compound; space group; system; functional; remark; density of electronic states g(E) within roughly 0.2 eV on either side of the Fermi level [states/eV per atom]
Bi1 Cl1 Nb1; P3m1; freestanding sheet, 3 layers thick; GGA-PBE; doubtful: the differences between the cells may be largely numerical noise or rounding; 0.552
Hf1 N3 Ti1 Zr1; Imm2; -; GGA-PBE; -; 0.399
Ag1 As2 Ca1 Co1(100) surface; I-4m2; 4.1 Å thin film; PW91; -; 0.616
Ge1 Ir1 Pd1(100) surface; P4/nmm; 9.6 Å thin film; GGA-PBEsol; -; 0.607